DFT results

Formula & Space group & System & Theory & Remark & Result & lab value \\
\hline
bare (0001) face of ruthenium & - & RuO4 adsorbed on a full inhibitor layer of ethanethiol (bound by EtSH → C2H5S* + ½ H2; 6.3 per nm²), less one molecule per cell,, 1.57 nm² cell, gas at 10 Pa & transition-state theory on rev-vdW-DF2//r2SCAN+rVV10 & not checked against measurements; its electronic state is in doubt; the inhibitors move aside, over an unknown barrier; with estimated vibrations & log10(equilibrium coverage) of the molecularly adsorbed species at 250 °C, as a fraction of sites and with reactions neglected 0.0 & - \\
decomposition of surface-bound Si2H6 to 2 surface-bound SiH3 fragments on the Mo(111) facet & - & - & harmonic transition-state theory on r2SCAN+rVV10//rev-vdW-DF2 & the same calculation in rev-vdW-DF2 missed its lab check on barriers; it probably has a faster way to split & 200 °C forward rate constant, log10(k/s⁻¹) 12.8; 300 °C forward rate constant, log10(k/s⁻¹) 12.7; 400 °C forward rate constant, log10(k/s⁻¹) 12.7; 300 °C reverse rate constant per site at unit coverages, log10(k/s⁻¹) -19.1; log10 of the reactive sticking coefficient at 300 °C 0.0 & - \\
polar orthorhombic (Pca21) Hf0.5Zr0.5O2 with Ge on 6.25% of the cation sites & - & (111) film at -1% biaxial strain, one quasi-random Hf15Zr15Ge2O64 cell, single domain, axis 1 the long one and 3 along the polarization as counted from fluorite & r2SCAN+rVV10 & not checked against measurements & d33,f (clamped film, out-of-plane) -5.60 pm/V & - \\
Si (elemental silicon) & - & substitutional oxygen atom, in its lowest form at each charge & r2SCAN meta-GGA & one charge would lose its carrier to a band & ε(0/+) − E_v -0.13 eV; dε(+1/0)/dP, referenced to the VBM -53 meV/GPa; shift per unit pressure of the (+1/0) trap depth measured from the conduction band edge, E_C − E_T 35 meV/GPa & Si (Fd-3m): defect level below the conduction band 0.16 eV (for O, donor, one of two levels) \\
hydroxylated monoclinic HfO2(-111) with 2.3 terminal and 2.3 bridging OH/nm² & - & reaction O-H* + Zr(NMe2)4 → O-Zr(NMe2)3* + HNMe2 (first ligand exchange), 1.31 nm² cell & ωB97M-V//r2SCAN+rVV10 & r2SCAN+rVV10 missed its lab check on barriers & ΔE‡ (from the adsorbed state) 0.11 eV; transition-state energy relative to the separated reactants -3.30 eV; activation energy of the reverse reaction starting from the adsorbed products 0.42 eV & - \\
amorphous SiO2 with 4.1 OH per nm² & - & reaction O-H* + MoF6 → O-MoF5* + HF at a full inhibitor layer of ethanol (bound by EtOH + OH* → C2H5O* + H2O; 3.4 per nm²), 1.45 nm² cell & r2SCAN+rVV10 & one patch of a glass that a learned potential made; the slab has a lower form & net Bader charge of the reacting O atom at the TS -1.37 e; net Bader charge of the reacting H atom at the TS 0.70 e; net Bader charge of the reacting Mo atom at the TS 3.18 e; net Bader charge of the reacting F atom at the TS -0.69 e & - \\
phosphosilicate glass (P/Si molar ratio 0.125, simulated as Si32P4O74) & - & one H2O molecule, at one cell's bottleneck, in a ring of 8 Si, 1 P and 9 O atoms, centred 2.15 Å from the nearest atom of the undisturbed glass, closest contact H to O 1.78 Å & transition-state theory on r2SCAN+rVV10 & not checked against measurements; the glass is a bond-switching model; uncertain by an order of magnitude or more; a real film may be far more permeable & log₁₀[P/(mol m⁻¹ s⁻¹ Pa⁻¹)] (that cell, dilute gas, 200 °C) -17.9; log₁₀[P/(mol m⁻¹ s⁻¹ Pa⁻¹)] (that cell, dilute gas, 400 °C) -17.1; log₁₀[P/(mol m⁻¹ s⁻¹ Pa⁻¹)] (that cell, dilute gas, 900 °C) -16.2 & - \\
Al6/Ir(111) & - & unreacted with the surface & RPBE & the same calculation in r2SCAN+rVV10 missed its lab check & energy of the heaped or upright form less the flat-lying form 1.61 eV & - \\
4H-carborundum & - & interstitial tantalum atom, net spin 1 μB at charge 0 and 0 μB at charge -1 & DD-r2SCAN & such values missed their lab check & free-to-bound emission linewidth at 0 K (hole capture in charge state -1) 0.40 eV & - \\
amorphous InGaZnO4 surface with OH at an areal density of 6.9 nm⁻² & - & N atom (in C8H25N4Zr; bonded to 2 C and Zr, and to Ga of the surface) of reacted Zr(NMe2)4 (turned into C8H25N4Zr (with H from the slab, on Ga and O)), coverage 0.86 per nm² & HSE06 ΔSCF on r2SCAN+rVV10 geometries & its lab check passed, but had no case like this; one small patch, and a learned potential made the glass; the surface is metastable, as it has a lower form; other products may be lower & N 1s core-level binding energy (CLBE, from the surface's pre-adsorption vacuum level, aligned to one measured peak) 403.43 eV & - \\
gaseous MoOCl2(OH2) & - & name: aquadichlorooxomolybdenum & ωB97M-V//ωB97X-D3(BJ) & not checked against measurements & adiabatic electron affinity EA_ad (anion fragments into a weakly bound complex) 1.78 eV & - \\
bare (110) face of tungsten & - & reaction C4H7O* + H2 → butanal + H* at a full inhibitor layer of butanal (bound by butanal → C4H7O* + ½ H2; 4.0 per nm²), 1.48 nm² cell & optB88-vdW//r2SCAN+rVV10 & r2SCAN+rVV10 missed its lab check on layers' densities and losses; a lower path may exist; the saddle may be that of another motion & barrier height measured from the adsorbed state 1.15 eV; transition-state energy relative to the separated reactants 1.08 eV & - \\
Sr7Au3 & P63mc & r2SCAN structure & r2SCAN meta-GGA & - & product of bulk resistivity and electron mean free path for current along a, with constant mean free path 41.9 ×10⁻¹⁶ Ω m²; resistivity–mean free path product for transport along c, constant-λ approximation 36.4 ×10⁻¹⁶ Ω m²; ρλ product (constant mean free path, from the direction-averaged conductivity) 39.9 ×10⁻¹⁶ Ω m² & - \\
a-InGaZnO (In:Ga:Zn = 2:2:1) with one O atom replaced by F & - & at an O site originally bonded to Ga at 1.79 Å, In at 2.10 Å, In at 2.12 Å & HISS & a learned potential made the glass; not checked against measurements; one site in one model & E_c − ε(-/+) -0.32 eV & - \\
h-boron nitride & P63/mmc & defect pair of a nitrogen monovacancy and a boron monovacancy, at the measured lattice, charge -1, spin 1/2, about C2v symmetry, nucleus: N with 2 B at 1.39 to 1.40 Å, with the most spin, mean of 2 alike & DD-PBE0 on HSE06 geometries & - & ¹⁴N Fermi contact hyperfine constant 111 MHz; dipolar hyperfine coupling T of ¹⁴N (A∥ = A_iso + 2T) 22.2 MHz; spin density integrated over the atom's Voronoi cell 0.448 electrons & - \\
layered hexagonal (held flat) GaN with Lu on 16.7% of the cation sites & - & clamped to the wurtzite phase's (0001) plane at -1% biaxial strain, one quasi-random Ga40Lu8N48 cell & r2SCAN+rVV10 & not checked against measurements & energy above the wurtzite film 507.4 meV per formula unit & - \\